Calculations on aluminum antimonate in I4_1md with r2SCAN yield a specific heat capacity at constant volume cV (T = 298 K) of 0.475 J/(g K).